{"formula": "TiMoGe₄", "sg": "P4/mmm, No. 123", "xc": "WC", "formation energy [eV/atom]": -0.3}
{"formula": "LiIO₃", "sg": "P6₃, No. 173", "xc": "PBEsol+D3", "formation energy [eV/atom]": -1.0, "experiment": "formation enthalpy -120.31 kcal/mol, or -1.0434 eV/atom (298 K)"}